First-principles data

- Hf3Zr2C4N in R-3m, oxygen atom occupying a nitrogen lattice site, substituted fraction x = 1/4: r2SCAN+rVV10 substitution energy -1.8 eV
- wurtzite gallium arsenide in P63mc, tantalum atom occupying a gallium lattice site, substituted fraction x = 1/24: GGA-PBEsol substitution energy 2.5 eV